crystal, system, functional, remark, average Born effective charge of Ga along the a axis [e], bb component of the Born effective charge tensor averaged over Ga sites [e], average c-axis Born charge of gallium [e], average Born effective charge of O along the a axis [e], bb component of the Born effective charge tensor averaged over O sites [e], average c-axis Born charge of oxygen [e]
perovskite (SrTiO3)_4 cell with 1 H inserted interstitially and Ga occupying 1 of the Ti positions, "lowest-energy configuration found, zero stress, space group Pm, pseudocubic axes with a ≤ b ≤ c", PBEsol on r²SCAN+rVV10 geometries, not checked against measurements, 4.17, 4.44, 3.77, -2.89, -2.86, -2.71
"(Ga, Ta) co-doped rutile TiO2 with 1 Ga and 1 Ta on Ti sites in 16 formula units", "lowest arrangement found, stress-free, space group Fmmm, the ideal rutile cell's axes a ≤ b", PBEsol on r²SCAN+rVV10 geometries, not checked against measurements, 3.85, 3.85, 4.17, -3.04, -3.04, -3.68